compound & case & theory & remark & result \\
\hline
vacuum-separated Hf$_{0.5}$Zr$_{0.5}$O$_{2}$ (101) slab containing 8 cation planes and constructed from the non-centrosymmetric orthorhombic structure (space group Pca2_1) & [001] polar axis, Hf and Zr on alternating atomic planes, NH$_{3}$ adsorbed on both surfaces at 1 per 37 Å² each & LDA on r²SCAN+rVV10 geometries & not checked against measurements; includes the effect of the field from its faces' net charge; the bare film is only metastable; it may have no barrier to the lower form; only metastable & ΔE$_{ads}$ per NH$_{3}$ vs. the bare slab (exothermic if negative) -1.850 eV \\
nonpolar o-phase (Pbcn) ZrO$_{2}$ (111) film with 5 layers of metal ions and vacuum on both sides & top and bottom surfaces each with 1 HF added per 48 Å², Miller indices of the 5.0 × 5.6 × 5.2 Å cell & r²SCAN+rVV10 & not checked against measurements; the Pbcn crystal isn't quite a minimum; the bare film is only metastable; it may have no barrier to the lower form; only metastable & ΔE$_{ads}$ per HF vs. the bare slab (exothermic if negative) -2.571 eV \\
nonpolar o-phase (Pbcn) HfO$_{2}$ (111) film with 5 layers of metal ions and vacuum on both sides & (a, b, c) = (4.9, 5.7, 5.2) Å for indexing, 2:1 F-for-O exchange on both faces, 2 O replaced per face per 48 Å² cell & r²SCAN on r²SCAN+rVV10 geometries & not checked against measurements; the bare film is only metastable & ΔE$_{rxn}$ per O exchanged for 2 F (clean-slab reference, HF consumed, H$_{2}$O formed, negative if favored) -2.587 eV \\